Simulation summary

YSi in P21/m / hybrid DFT (HSE06) / theoretical bandgap: 0.0 eV [lab value: YSi (Cmcm): band gap 0 eV (metallic, no gap)]
ScAs3S6 in P21/m, Cd(As) defect (site 1 of 3), site fraction 1/12 / rVV10 / ΔE_sub: -0.5 eV
RbAgI2 in I-4m2 / SevenNet-0 (machine-learned potential) / bulk modulus B: 13 GPa
La8AuZn2 in P-1, neutral Au-on-Zn antisite, 33-atom cell / HSEsol / N(E) within ~0.4 eV of E_F: 0.866 states/eV per atom
HgCr2Se4 in I41/amd, Ag(Hg) defect, site fraction 1/4 / PBEsol+DMFT / largest lasting magnetic moment of any d shell in the paramagnetic regime: 3.264 μB / maximum instantaneous local moment of a d shell: 3.475 μB
Nb4Mo in I4/m, (110) slab, 5.1 Å thick film / DFT (LDA) / N(E) within ~0.2 eV of E_F: 1.287 states/eV per atom
Zr3RuLi2 in P4/mmm / DFT (PBEsol) / N(E) within ~0.4 eV of E_F: 0.986 states/eV per atom / polycrystalline shear modulus in the Voigt-Reuss-Hill approximation: 32.89 GPa / isotropic Young's modulus in the Voigt–Reuss–Hill (VRH) scheme: 87.16 GPa / elastic stiffness c11: 131.5 GPa / elastic stiffness c12: 81.65 GPa / elastic stiffness c13: 65.51 GPa
AuSn5P4 in I4/mmm, (100) slab, 5.9 Å thick film / hybrid DFT (HSE06) (remark: doubtful: the cells may differ in a second way, such as a distortion that only some of them made, so their differences needn't come from the stated change) / WF: 4.6 eV